[r²SCAN+U] Sr₂NbVO₆ (I4/m): rms vibrational amplitude of strontium along a single axis at T = 298 K = 0.085 Å, rms vibrational amplitude of niobium along a single axis at T = 298 K = 0.054 Å, rms vibrational amplitude of vanadium along a single axis at T = 298 K = 0.055 Å, rms vibrational amplitude of oxygen along a single axis at T = 298 K = 0.087 Å
[r²SCAN+U+rVV10] CdCl2-type NiI2 (R-3m): rms vibrational amplitude of nickel along a single axis at T = 298 K = 0.120 Å, rms vibrational amplitude of iodine along a single axis at T = 298 K = 0.120 Å
[r²SCAN+rVV10] YB (Cmcm): rms vibrational amplitude of yttrium along a single axis at T = 298 K = 0.079 Å, rms vibrational amplitude of boron along a single axis at T = 298 K = 0.081 Å
[r²SCAN] CaSn₂O₅ (Cmcm): rms vibrational amplitude of calcium along a single axis at T = 298 K = 0.076 Å, rms vibrational amplitude of tin along a single axis at T = 298 K = 0.064 Å, rms vibrational amplitude of oxygen along a single axis at T = 298 K = 0.093 Å
[r²SCAN] DyCuS₂ (Pnma): rms vibrational amplitude of dysprosium along a single axis at T = 298 K = 0.090 Å, rms vibrational amplitude of copper along a single axis at T = 298 K = 0.130 Å, rms vibrational amplitude of sulfur along a single axis at T = 298 K = 0.092 Å
[r²SCAN+U] Sr2MnAsO6 (I4/m): rms vibrational amplitude of strontium along a single axis at T = 298 K = 0.075 Å, rms vibrational amplitude of manganese along a single axis at T = 298 K = 0.061 Å, rms vibrational amplitude of arsenic along a single axis at T = 298 K = 0.053 Å, rms vibrational amplitude of oxygen along a single axis at T = 298 K = 0.083 Å
[r²SCAN+U] Ba₃CaFe₂O₉ (P6₃/mmc): rms vibrational amplitude of barium along a single axis at T = 298 K = 0.088 Å, rms vibrational amplitude of calcium along a single axis at T = 298 K = 0.068 Å, rms vibrational amplitude of iron along a single axis at T = 298 K = 0.061 Å, rms vibrational amplitude of oxygen along a single axis at T = 298 K = 0.092 Å
[r²SCAN] transjordanite (Ni₂P): rms vibrational amplitude of nickel along a single axis at T = 298 K = 0.094 Å, rms vibrational amplitude of phosphorus along a single axis at T = 298 K = 0.074 Å
[r²SCAN+rVV10] Ba₃SeS₂ (Immm): rms vibrational amplitude of barium along a single axis at T = 298 K = 0.102 Å, rms vibrational amplitude of selenium along a single axis at T = 298 K = 0.104 Å, rms vibrational amplitude of sulfur along a single axis at T = 298 K = 0.108 Å
[r²SCAN+rVV10] InOBr (Pmmn): rms vibrational amplitude of indium along a single axis at T = 298 K = 0.089 Å, rms vibrational amplitude of oxygen along a single axis at T = 298 K = 0.094 Å, rms vibrational amplitude of bromine along a single axis at T = 298 K = 0.143 Å
[r²SCAN] AgZnF₄ (P2₁/c): rms vibrational amplitude of silver along a single axis at T = 298 K = 0.103 Å, rms vibrational amplitude of zinc along a single axis at T = 298 K = 0.096 Å, rms vibrational amplitude of fluorine along a single axis at T = 298 K = 0.129 Å
[r²SCAN] Sr₂VN₃ (C2/c): rms vibrational amplitude of strontium along a single axis at T = 298 K = 0.089 Å, rms vibrational amplitude of vanadium along a single axis at T = 298 K = 0.066 Å, rms vibrational amplitude of nitrogen along a single axis at T = 298 K = 0.099 Å
[r²SCAN] Ba2SrF6 (Immm): rms vibrational amplitude of barium along a single axis at T = 298 K = 0.088 Å, rms vibrational amplitude of strontium along a single axis at T = 298 K = 0.089 Å, rms vibrational amplitude of fluorine along a single axis at T = 298 K = 0.110 Å
[r²SCAN] BaSb2O6 (P-31m): rms vibrational amplitude of barium along a single axis at T = 298 K = 0.095 Å, rms vibrational amplitude of antimony along a single axis at T = 298 K = 0.069 Å, rms vibrational amplitude of oxygen along a single axis at T = 298 K = 0.092 Å
[r²SCAN+U] rutile MnF₂ (P4₂/mnm): rms vibrational amplitude of manganese along a single axis at T = 298 K = 0.095 Å, rms vibrational amplitude of fluorine along a single axis at T = 298 K = 0.123 Å
[r²SCAN] KGd(CO₃)₂ (C2/c): rms vibrational amplitude of potassium along a single axis at T = 298 K = 0.136 Å, rms vibrational amplitude of gadolinium along a single axis at T = 298 K = 0.084 Å, rms vibrational amplitude of carbon along a single axis at T = 298 K = 0.102 Å, rms vibrational amplitude of oxygen along a single axis at T = 298 K = 0.133 Å
[r²SCAN+rVV10] CaSb4Te7 (P-3m1): rms vibrational amplitude of calcium along a single axis at T = 298 K = 0.107 Å, rms vibrational amplitude of antimony along a single axis at T = 298 K = 0.122 Å, rms vibrational amplitude of tellurium along a single axis at T = 298 K = 0.107 Å
[r²SCAN] Li₃LaAs₂ (P-3m1): rms vibrational amplitude of lithium along a single axis at T = 298 K = 0.140 Å, rms vibrational amplitude of lanthanum along a single axis at T = 298 K = 0.082 Å, rms vibrational amplitude of arsenic along a single axis at T = 298 K = 0.088 Å
[r²SCAN] La₄Cu₆MnS₁₀ (P-1): rms vibrational amplitude of lanthanum along a single axis at T = 298 K = 0.087 Å, rms vibrational amplitude of copper along a single axis at T = 298 K = 0.124 Å, rms vibrational amplitude of manganese along a single axis at T = 298 K = 0.137 Å, rms vibrational amplitude of sulfur along a single axis at T = 298 K = 0.090 Å
[r²SCAN+rVV10] Cs₂Po (Fm-3m): rms vibrational amplitude of cesium along a single axis at T = 298 K = 0.213 Å, rms vibrational amplitude of polonium along a single axis at T = 298 K = 0.200 Å
[r²SCAN+U] Fe₁₀O₁₁ (P-1): rms vibrational amplitude of iron along a single axis at T = 298 K = 0.073 Å, rms vibrational amplitude of oxygen along a single axis at T = 298 K = 0.077 Å
[r²SCAN] FeCuSb (P4/nmm): rms vibrational amplitude of iron along a single axis at T = 298 K = 0.084 Å, rms vibrational amplitude of copper along a single axis at T = 298 K = 0.096 Å, rms vibrational amplitude of antimony along a single axis at T = 298 K = 0.080 Å
[r²SCAN] KBaB₅O₉ (P2₁/c): rms vibrational amplitude of potassium along a single axis at T = 298 K = 0.124 Å, rms vibrational amplitude of barium along a single axis at T = 298 K = 0.097 Å, rms vibrational amplitude of boron along a single axis at T = 298 K = 0.090 Å, rms vibrational amplitude of oxygen along a single axis at T = 298 K = 0.104 Å
[r²SCAN] tetragonal MnCuAs: rms vibrational amplitude of manganese along a single axis at T = 298 K = 0.104 Å, rms vibrational amplitude of copper along a single axis at T = 298 K = 0.111 Å, rms vibrational amplitude of arsenic along a single axis at T = 298 K = 0.088 Å